First-principles data

RhCp(CO) adsorbed on Rh(100) | rev-vdW-DF2 (remark: a ligand is bound by another atom than usual; an adsorbate's ring lies on the surface, and has nearly left its metal) | net charge of the adsorbed species by Bader analysis -0.49 e | ΔΦ upon adsorption (1 adsorbate per 1.16 nm²) -0.68 eV | highest harmonic vibrational frequency of the adsorbate 3067 cm-1
bare Ir(111), ordered monolayer of the sulfonic acid C8H18O3S (R-SO3H → RSO3* + ½ H2, R = octyl), 4.49 molecules per nm², 2 per cell | BEEF-vdW on rev-vdW-DF2 geometries (remark: this kind of calculation missed its lab check; such changes were mostly too negative) | coating-induced work function change -1.78 eV
4H-SiC, Ag_{Si} defect, 4H polytype, charge +1, spin 1, on the hexagonal site of Si, about C1 symmetry, nucleus: Si with 4 C at 1.85 to 1.88 Å, 1.85 Å from the atom with the most spin | DFT-HSE06 (remark: the isotropic part lacks core polarization) | eigenvalue of A(²⁹Si) closest to zero 10.3 MHz | ²⁹Si hyperfine parameter A_2 (principal values ordered by magnitude) 10.6 MHz | largest-magnitude principal component of A(²⁹Si) 11.0 MHz
sapphire (Al2O3), Zr_{Al}-Ge_{Al}, charge -1, spin 1/2, about C3 symmetry, nucleus: Ge with 3 O at 2.00 to 2.01 Å, part of the defect and with the most spin | DFT-HSE06 | e²qQ/h of ⁷³Ge 132 MHz | η_EFG 0.00 | N↑ − N↓ in the atom's Voronoi cell 0.409 electrons | integrated s spin density inside the atomic PAW sphere 0.062 electrons | p contribution to the site's PAW-sphere spin magnetisation 0.229 electrons | N_d↑ − N_d↓ in the atom's PAW sphere 0.003 electrons
bare β-Ga2O3(010), etch step CF3I(g) → CF3 (on 1 O) + I (on 2 Ga), with the surface's Ga-O formed, and Ga-O and Ga-O parted (CF3I breaking its C-I bond), 1.37 nm² cell | transition-state theory on rev-vdW-DF2//r2SCAN+rVV10 (remark: not checked against measurements; the surface is metastable, as it has a lower form) | log base 10 of the number of barrier crossings per second per open site from the gas at 250 °C and 1 Torr -5.4 | log base 10 of the number of barrier crossings per second per open site from the gas at 600 °C and 1 Torr -2.6 | decadic logarithm of the barrier-crossing rate constant in s⁻¹ from the adsorbed state at 25 °C -12.6 | decadic logarithm of the barrier-crossing rate constant in s⁻¹ from the adsorbed state at 250 °C -1.8 | decadic logarithm of the barrier-crossing rate constant in s⁻¹ from the adsorbed state at 600 °C 3.9
hexagonal La2O3 (P-3m1), Sb_{La} defect, total magnetic moment 1 μB for q = -1 and 0 μB for q = -2, metastable configuration at q = -1 | DFT-r2SCAN (remark: one charge is never the lowest (negative U); such energies were too low in their lab check) | vertical PL energy, conduction band electron captured by the defect at q = -1 0.19 eV | Franck-Condon photoionization energy for electron release from charge -2 2.57 eV
TiAl3 (I4/mmm), K_{Al} defect, lowest of the nonequivalent sites, elemental-reference or zero-vacancy-energy bounds for the rich limits, equilibrium with other compounds disregarded | optB86b-vdW on r2SCAN geometries (remark: not checked against measurements) | K impurity formation energy in the Ti-rich limit, referenced to bulk K 3.95 eV | K impurity formation energy in the Al-rich limit, referenced to bulk K 4.49 eV
vitreous HfAl2O5, reaction Hf-O + H2 → Hf-H + H-O of one molecule with one Hf-O bond, one 2.07 Å bond taken as a low-product site, its attacked Hf bound to 7 O and its leaving O bound to 2 Al and 1 Hf at 103° and 104° to the bond | r2SCAN+rVV10 (remark: a learned potential made the glass; the attacked bond doesn't fully break) | calculated zone-centre energy gap of the cell at the product geometry 4.39 eV
otherwise hydrogen-covered silicon (110) face, band of the Si-H stretch of SiH3 bonded to Si (one mode per cell) at the reacting site after the step Si2H6(g) → SiH3* + SiH3* (at two bonded surface atoms (bare Si and bare Ge)), cell covering 1.3 square nanometres | rev-vdW-DF2 (remark: the product may have lower forms) | vibrational frequency in the harmonic approximation 2175 cm-1
amorphous In-Ga-Zn-O (In:Ga:Zn = 10:1:1), O atom (neighbours Ga at 1.86 Å (which has 4 O), In at 2.18 Å (5 O), In at 2.41 Å (5 O), In at 2.42 Å (6 O); 2.45 Å from the defect) at interstitial H (charge -1; as H on metal; nearest metals In at 1.9 Å, In at 2.1 Å, Ga at 2.3 Å, Ga at 2.6 Å and In at 2.8 Å) | r2SCAN ΔSCF (remark: not checked against measurements; a learned potential made the glass; usually not the lowest form at this charge; without the cell's charged background, about 0.2 eV higher per unit of positive charge) | XPS chemical shift ΔE_b of the O 1s level relative to its mean in the defect-free film 0.35 eV
Al3Hf (I4/mmm), unsupported nanowire of diameter 1.28 nm with its axis along [110], made, D0₂₂ structure, 42 atoms per repeat, Al31Hf11, 300 K, current along the wire axis | RPBE on rescaled r2SCAN geometries (remark: not checked against measurements) | ballistic conductance G_b 6.30 G₀ | Sharvin conductance per unit area 0.369 ×10¹⁵ S/m² | (G_bal/A)/(G_bal/A)_bulk 0.813 | electrical conductivity normalized to the bulk value for the same constant relaxation time 0.335
reaction Co(iPr-amd)2* + H* → Co(iPr-amd)* + HiPr-amd* on Co/Si-terminated CoSi2(110), HiPr-amd: N,N'-diisopropylacetamidine, iPr-amd: N,N'-diisopropylacetamidinate | harmonic transition-state theory on r2SCAN+rVV10//rev-vdW-DF2 (remark: the same calculation in rev-vdW-DF2 missed its lab check on barriers; the saddle is only one stage's, and another may be higher; the barrier may be far too high, as the path may not begin at the reactant's lowest pose; DFT didn't follow the whole path) | log10 of the site-normalized forward rate constant in s⁻¹ at unit coverages, 200 °C 5.7 | log10 of the site-normalized forward rate constant in s⁻¹ at unit coverages, 300 °C 6.9 | log10 of the site-normalized forward rate constant in s⁻¹ at unit coverages, 400 °C 7.8 | log10 of the site-normalized backward rate constant in s⁻¹ at unit coverages, 300 °C -20.0